Simulation summary

RbHTe (P21/m, monoclinic) | r2SCAN+D3(BJ)-ATM | total (electronic + ionic) dielectric constant 5
sylvite (KCl) | AM05 | total (electronic + ionic) dielectric constant 6 [observed: static permittivity 4.85 (table mostly at 300 K)]
SrCaO2 (P-3m1, trigonal), 3:3 superlattice | DFT-PBEsol | total (electronic + ionic) dielectric constant 18